First-principles data

Compound  Symmetry  Case  Functional  Remark  Result
amorphous In-Ga oxide (In:Ga = 1:1)  -  O atom (bonded to 3 In and 1 Ga; 3.07 Å from the defect) at an O vacancy (charge +2; the missing O was bonded to 3 In and 1 Ga; nearest metals In at 2.0 Å, In at 2.1 Å, Ga at 2.3 Å, In at 2.5 Å and Ga at 3.3 Å)  DFT-r2SCAN  not checked against measurements; a learned potential made the glass; without the cell's charged background, about 0.2 eV higher per unit of positive charge; with the core hole its sign may differ  initial-state O 1s binding energy relative to the average for oxygen in the defect-free film 0.31 eV; initial-state O 1s core-level binding energy shift relative to the same atom in the defect-free structure 0.07 eV
cubic Y2O3  -  Zr_Y–O_i complex, charge 0, spin 1/2, on the Y site with 6 O at a mean 2.28 Å, about C1 symmetry, nucleus: O with 1 Zr at 2.15 Å and 3 Y at 2.22 to 2.34 Å, 2.51 Å from the atom with the most spin  r2SCAN on HSE06 geometries  this charge is never the stable one; in a test radical the isotropic part was over 25% off the all-electron value  isotropic part of the ¹⁷O hyperfine tensor -4.93 MHz; axial component of the ¹⁷O hyperfine tensor, (A∥ − A_iso)/2 -4.47 MHz
the aqueous oxidation of the In-As bond of In(OH)2(H2O)-AsH2 (a cluster model of InAs) by Br2  -  3 further explicit waters, etchant at 1 mol/L, multistep oxidation  ωB97M-V/C-PCM//B3LYP-D4  this method missed its lab check; rough, as its top isn't a saddle; the metal has fewer neighbors than in many solids, so may react far more easily than its film; the metal may hold too few waters; ωB97M-V's barriers on metals are below measured ones  effective activation Gibbs energy at 25 °C (maximum rise above the lowest preceding minimum, reactants included) 1.2 kJ/mol; log10 of the pseudo-first-order Eyring rate constant per bond in s⁻¹ at 25 °C and 1 mol/L etchant 12.6
α-cristobalite SiO2(101) surface with 4.9 single silanol groups per nm²  -  band of the Si-O stretch of OH bonded to Hf and Si (one mode per cell) at the reacting site after the step O-Hf(C5H5)(OH)2* + H2O → O-Hf(OH)3* + CpH (earlier: HfCp(NMe2)3 binds at O-H and loses NMe2 as HNMe2, then H2O replaces the grafted group's NMe2 with OH, releasing HNMe2 (twice)), lateral cell size 1.6 nm²  DFT-PBEsol  such values missed their lab check in r2SCAN+rVV10; the product may have lower forms  harmonic wavenumber 885 cm⁻¹
zinc-blende GaAs  F-43m, cubic  point defect N_i, defect charge -1, Cs point symmetry  HSE06 at r2SCAN's lattice  -  bond length r(N–As) at the defect centre (64-site cell, one-point Brillouin-zone sampling) 1.840 Å
Ga2O3 (amorphous)  -  Ga atom (neighbours O at 1.86, 1.91, 1.91 and 1.92 Å; nearest metal Ga at 2.82 Å; 1.78 Å from the defect) at an O vacancy with one H 2.9 Å away (charge 0; as H on metal; the missing O was bonded to 3 Ga; the metals nearest to the vacant site are Ga at 1.4 Å, Ga at 1.8 Å, Ga at 2.6 Å, Ga at 3.4 Å and Ga at 3.5 Å)  DFT-r2SCAN  a learned potential made the glass; this form is never the stable one in HSE06  atomic s spin population ρ_s in the PAW sphere 0.018 electrons; atomic p spin population (PAW sphere) 0.033 electrons; d-projected spin population within the atomic PAW sphere 0.020 electrons
cubic diamond (C)  -  point defect Au_C, charge 0, spin 3/2, about Td symmetry, nucleus: C with 4 C at 1.49 to 1.56 Å, 2.59 Å from the atom with the most spin, mean of 12 alike  DFT-HSE06  -  ¹³C hyperfine A-tensor eigenvalue closest to zero -3.01 MHz; ¹³C hyperfine tensor eigenvalue with the second-largest absolute value -4.13 MHz; A(¹³C) principal value (largest in magnitude) -5.06 MHz; core spin-polarisation contribution to the ¹³C Fermi contact term 0.46 MHz
reaction 1/2 [NiCl2]2(g) + 2/3 SiH3CH3(g) → Ni(s) + 2/3 SiCl3CH3(g) + H2(g)  -  -  ωB97M(2) with measured sublimation enthalpies  the same calculation in ωB97M-V missed its lab check  ΔH_298K for the reaction -2.11 eV
2H-MoTe2 (space group P63/mmc) with P replacing 1% of the Te atoms (2.6×10²⁰ cm⁻³)  -  non-SOC calculation, bulk layered phase, ordered array of charge-neutral dopants, undoped lattice constants from r2SCAN+rVV10  r2SCAN on r2SCAN+rVV10 geometries  not checked against measurements; one dopant per cell can't show mixed charge states  host-band free-carrier density normalised to the dopant density 0.00
α-Al2O3(0001) hydroxylated to 15.3 bridging OH/nm²  -  reaction O-H* + (O)2Ti(OiPr)2* → (O)3Ti(OiPr)* + iPrOH (later ligand exchange; following O-H* + Ti(OiPr)4 → O-Ti(OiPr)3* + iPrOH and then O-H* + O-Ti(OiPr)3* → (O)2Ti(OiPr)2* + iPrOH; the grafted Ti is bonded to two O and one OH of the surface), periodic cell with a 1.37 nm² cross section  r2SCAN+rVV10  -  computed thin-slab band gap including surface states before the reaction 4.22 eV; computed energy gap of the thin slab including surface states at the reaction's saddle point 4.12 eV; computed thin-slab E_g including surface states after reaction and desorption of any gaseous byproduct 4.56 eV
amorphous In-Ga-Zn oxide (In:Ga:Zn = 2:3:1)  -  H atom (of a hydroxyl; nearest O at 1.011 and 1.53 Å; its O has Ga at 1.88 Å (which has 4 O), Ga at 1.95 Å (5 O)) at interstitial H (charge +1; as a hydroxyl; nearest metals Ga at 2.3 Å, Ga at 2.5 Å, Ga at 2.5 Å, Ga at 2.9 Å and Zn at 3.0 Å)  DFT-r2SCAN  such values missed their lab check, which had only other elements; a learned potential made the glass; includes a lasting rearrangement of the glass  ²H quadrupole coupling constant C_Q 0.167 MHz; EFG asymmetry parameter η 0.15
Hf hopping along the Cu/TiN coincidence interface (Cu(111) ∥ TiN(111), N-terminated)  -  4:3 heterointerface supercell, azimuthal angle 30°, misfit strain of -2.4% and -2.4% accommodated in TiN  DFT-PBEsol  the same calculation in r2SCAN missed its lab check; an idealized interface; may depend on the cell's width  activation energy difference relative to bulk diffusion, along the easiest direction 2.22 eV; activation energy of the triple product sδD_gb minus that of bulk diffusion (easiest direction) -0.52 eV
Br adatom on H-terminated Si(111), each top Si atom bearing one H  -  surface concentration 0.87E14 cm-2  rev-vdW-DF2//r2SCAN+rVV10  not checked against measurements  adsorption energy, defined as E(adsorbate/surface) − E(surface) − E(free adsorbate) -1.04 eV; adsorption energy using one-half the total energy of free Br2 as the zero 0.20 eV
Co/Ir(111) (single adatom, 3% biaxial tensile strain)  -  -  DFT-PBEsol  not checked against measurements  minimum activation energy for surface diffusion by hopping 0.425 eV
Li at the Σ5 (310)[001] symmetric tilt grain boundary in fcc Cu  -  substituting for Cu 1.1 Å from the boundary plane, one solute atom per 0.81 nm²  DFT-r2SCAN  this method missed its lab check  ΔE_seg (bulk Cu substitutional reference, negative = exothermic segregation) -0.05 eV
amorphous oxide with a metal composition of In:Ga:Zn = 3:2:1  -  O atom (neighbours Ga at 1.85 Å (which has 5 O), Ga at 2.04 Å (5 O), Zn at 2.05 Å (5 O), In at 2.15 Å (6 O)), defect-free quenched configuration #4, spectral broadening 1 eV, measured ZnO peak used as the energy calibration standard  r2SCAN with a full core hole  not checked against measurements; a learned potential made the glass  σ_peak (O K-edge absorption, 1st of 3 peaks) 1.20 Mb; O K-edge XAS peak cross-section (peak 2 of 3) 0.88 Mb; O K-edge XANES intensity at the top of peak 3 of 3 (as a cross section) 1.01 Mb
reaction Ni(CH2CHCH2)(Cp)* → Ni(CH2CHCH)(Cp)* + H* on Ni-terminated δ-Ni2Si(100) (axes b < a < c) precovered with 5.7 CH3 per nm²  -  simulation cell of 1.05 nm² in the surface plane  r2SCAN+rVV10//rev-vdW-DF2  the same calculation in rev-vdW-DF2 missed its lab check on clean surfaces' barriers; the layer rearranges into a higher form than its reference, and a lower one may exist; it binds differently on the clean surface  change in transition-state energy from the clean surface, with both energies relative to the gas 3.34 eV
SiH3SiH2SiH2/Si-terminated NiSi2(111) with an Cl precoverage of 8.7 nm⁻²  -  simulation cell of 1.15 nm² in the surface plane  rev-vdW-DF2  the surface itself rearranges; the layer rearranges into a higher form than its reference, and a lower one may exist  Bader charge on the adsorbate (net) 0.27 e; work function shift upon adsorption -0.32 eV; largest harmonic frequency of the adsorbed species 2190 cm⁻¹
reaction Mo(C6H6)* → Mo(cyclo[CCHCHCHCHCH])* + H* on Si-terminated Mo3Si(110) precovered with 17.7 Si per nm²  -  simulation cell of 1.35 nm² in the surface plane  r2SCAN+rVV10//rev-vdW-DF2  the same calculation in rev-vdW-DF2 missed its lab check on clean surfaces' barriers; the surface itself rearranges; the layer rearranges into a lower form than its reference; the barrier may be far too high, as the path may not begin at the reactant's lowest pose; the search may have missed a lower arrangement of the layer; the barrier may be too low, as DFT didn't follow the whole path  reverse barrier height, E_b,rev, from products at infinite separation on the surface 2.19 eV
bare InP(110)  -  reaction Ga(C2H5)3(g) → Ga(C2H5)2* + C2H5* (dissociative adsorption; Ga(C2H5)2 goes to the P atom and C2H5 to the In atom) at two bonded surface atoms (bare In and bare P), periodic cell with a 1.47 nm² cross section  r2SCAN+rVV10  not checked against measurements  adsorption energy prior to reaction (negative values indicate binding) -1.56 eV; E(product) − E(separated reactants) -1.52 eV
HfO2  Pca21  F on O's site next to Y on Hf's site, in its lowest form at each charge  DD-r2SCAN  not checked against measurements  (0/2-) defect level above the top of the valence band 6.15 eV; rate of change with pressure of E_T − E_V for the (0/-2) level 14 meV/GPa; pressure derivative of the (0/-2) level depth below the conduction-band minimum -3 meV/GPa
amorphous InGaO_x (In/Ga = 1/5)  -  O atom (neighbours Ga at 1.86 Å (which has 4 O), Ga at 1.91 Å (5 O), In at 2.14 Å (6 O); 3.73 Å from the defect) at an O vacancy (charge +2; the missing O was bonded to 1 In and 2 Ga; nearest metals Ga at 2.5 Å, In at 2.7 Å, In at 3.4 Å, Ga at 3.6 Å and Ga at 3.7 Å), smeared by 1 eV, energy axis anchored to the peak position measured for ZnO  LAK with a full core hole on r2SCAN geometries  such values missed their lab check; a learned potential made the glass; includes a lasting rearrangement of the glass  oxygen K-edge photoabsorption onset (defined by σ reaching 0.25 Mb) 532.10 eV; O K-edge XAS centroid (528–548 eV) 538.67 eV; O K-edge NEXAFS peak position (1st of 3) 533.7 eV; hν at the 2nd of 3 O K-edge absorption maxima 536.2 eV; position of the 3rd of 3 oxygen K-edge X-ray absorption peaks 539.2 eV
interstitial Ga atom in Si-rich hydrogenated amorphous silicon nitride (a-SiN:H) containing 13 at.% H  -  charge state 0, ground-state site in each structural model, averaged over models  DFT-r2SCAN  this method missed its lab check; the glass is a bond-switching model  nearest-neighbour distance from Ga 2.44 Å
adsorbed magnesium cluster of 3 atoms on clean AlN(10-10)  -  energetically preferred flat adsorption geometry  r2SCAN+rVV10  -  minimum Mg–Mg distance within the cluster 3.14 Å; closest contact with a surface N atom 2.06 Å; net atomic charge summed over the cluster, Bader method 2.14 e; total Hirshfeld spin moment of the cluster 0.0 μB; adhesion energy of the cluster to the support, without cluster relaxation energy (positive = attractive) 4.51 eV
(001)-oriented ferroelectric PbTiO3 film (P4mm) sandwiched between short-circuited cobalt-terminated CoAl(001) electrodes  -  16 cation planes, lower termination TiO2, upper termination PbO, CsCl-structured CoAl electrodes epitaxially strained to the film, no intermixing, single domain  r2SCAN+rVV10  not checked against measurements; carriers spilled into the film in r2SCAN+rVV10, so barriers and fields reflect a pinned band edge, not the interface; sensitive to spin; such voltages were far off in lab checks, mostly with the wrong sign  built-in potential V_bi (n-type Schottky barrier at the top electrode minus that at the bottom, at D = 0) -0.10 V
hexagonal GaN  -  Fe_Ga–Li_Ga complex, charge -1, spin 3, about Cs symmetry, nucleus: Ga with 4 N at 1.93 to 1.95 Å, 3.19 Å from the atom with the most spin, mean of 2 alike  DD-PBE0 on HSE06 geometries  a state with opposed spins is lower; not HSE06's ground state  ⁶⁹Ga quadrupolar coupling constant C_Q 13.2 MHz; N↑ − N↓ in the atom's Voronoi cell 0.004 electrons
reaction H2* → 2 H* on Si-terminated CoSi2(111) precovered with 10.8 H per nm²  -  simulation cell of 1.12 nm² in the surface plane  harmonic transition-state theory on optB88-vdW//rev-vdW-DF2  the same calculation in rev-vdW-DF2 missed its lab check on clean surfaces' barriers  log10 k_f(200 °C) in s⁻¹ -0.5; log10 k_f(300 °C) in s⁻¹ 1.3; log10 k_f(400 °C) in s⁻¹ 2.5; log10 of the reverse rate constant in s⁻¹ at 300 °C, per site at unit coverages -0.2; log10 of the reactive sticking probability at 300 °C, assuming no blocking by the layer -10.3
amorphous In-Zn oxide (In:Zn = 5:1)  -  O atom (neighbours In at 2.11 Å (which has 5 O), In at 2.12 Å (5 O), In at 2.23 Å (6 O), In at 2.27 Å (6 O); 3.8 Å from the defect) at an O vacancy (charge +2; the missing O was bonded to 3 In; nearest metals In at 1.9 Å, In at 2.1 Å, In at 3.0 Å, In at 3.6 Å and In at 3.7 Å), 1 eV broadening, energy scale calibrated to ZnO's measured peak  LAK with a full core hole on r2SCAN geometries  such values missed their lab check; a learned potential made the glass; includes a lasting rearrangement of the glass  oxygen K-edge photoabsorption onset (defined by σ reaching 0.25 Mb) 531.29 eV; O K-edge XAS centroid (528–548 eV) 538.45 eV; O K-edge NEXAFS peak position (1st of 3) 532.8 eV; hν at the 2nd of 3 O K-edge absorption maxima 537.2 eV; position of the 3rd of 3 oxygen K-edge X-ray absorption peaks 542.8 eV
Al(N(CH3)2)3 adsorbed on Al-terminated θ-CuAl2(001) precovered with 6.6 I per nm²  -  simulation cell of 1.83 nm² in the surface plane  optB88-vdW//rev-vdW-DF2  the same calculation in rev-vdW-DF2 missed its lab check on clean surfaces; it binds differently on the clean surface  ΔΔE_ads vs. clean surface (positive = weaker binding) 1.82 eV
HfO2/SiO2 on Si0.75Ge0.25(001) strained to Si  -  O atom (bonded to 3 Si at 1.77 to 1.89 Å; 2.3 Å from the defect's centre; 1.9 Å into the amorphous SiO2 from the Si0.75Ge0.25/SiO2 interface at the channel's upper face) at a Si dangling bond (backed by one Ge, one O and one Si) with added S (charge +1; at the Si0.75Ge0.25/SiO2 interface at the channel's upper face) in a stack  PBEsol ΔSCF on HSE06 geometries  atoms' shifts narrowly missed their lab check; one small model of the interface; the alloy is an ordered stand-in; the defect has rebonded away from its first site  O 1s binding energy shift with respect to the average peak position within the amorphous SiO2 on top of the channel without the defect 1.38 eV; initial-state part of the O 1s shift relative to the mean line inside the amorphous SiO2 on the channel's upper face without the defect 2.31 eV; relaxation (final-state) component of the O 1s BE shift with respect to the mean line in the undefected amorphous SiO2 on the channel's upper face -0.93 eV
zinc-blende GaSb  -  point defect Re_Ga  r2SCAN+rVV10  the spin is unsure  N_unpaired (q = 0) 0.0; N_unpaired (q = -1) 1; local magnetic moment on the Re atom in charge state -1, within its PAW sphere 0.49 μB
out-diffusion of boron at the stepped (211) surface of rhodium  -  1.4 at./nm² of B, subsurface-to-surface migration between the most stable sites, starting depth up to 2.15 Å  rev-vdW-DF2  not checked against measurements  overall activation energy (no ZPE) 0.55 eV; change in the energy barrier on including zero-point energy -0.04 eV; prefactor of the rate constant at 300 °C 1.2e+13 s⁻¹